Crystal; Symmetry; Theory; Result
tetragonal InSb3O6; I-42m, no. 121; r2SCAN+rVV10; total magnetic moment per atom 0.00 μB/atom
LiCa2Pd6; Fm-3m; r2SCAN meta-GGA; E_f -0.46 eV atom⁻¹